DFT results

* hydroxylated monoclinic HfO2(-111), with 2.3 terminal OH and 2.3 bridging OH per nm², after adding 6.1 HF per nm², one impact of a neutral 25 eV Ar atom, θ = 0°, aim point 0.1 Å from the topmost Hf atom, impact parameters 1.56 Å to H at 0.9 Å above the top and 1.62 Å to H at 0.8 Å above the top, T = 0 K, depth positive below the host's topmost atom and negative above: r2SCAN molecular dynamics (remark: the total energy wasn't well conserved; one trajectory, not a mean) kinetic energy of the substrate at t = 1.2 fs 0.00 eV, kinetic energy of the substrate at t = 7.1 fs 0.00 eV, kinetic energy of the substrate at t = 13 fs 0.03 eV, kinetic energy of the substrate at t = 19 fs 0.77 eV, kinetic energy of the substrate at t = 22.9 fs 3.96 eV, kinetic energy of the substrate at t = 28.7 fs 6.87 eV
* Mo(110) without adsorbates, one impact of a neutral 75 eV Ar atom, impact along the surface normal, target point offset 0.1 Å from the highest Mo, initial lateral distances 0.10 Å to top Mo and 1.47 Å to subsurface Mo (2.1 Å deep), substrate temperature 0 K, depths referenced to the highest host atom, positive inward: r2SCAN molecular dynamics (remark: one trajectory, not a mean) kinetic energy of the substrate at t = 682.9 fs 8.53 eV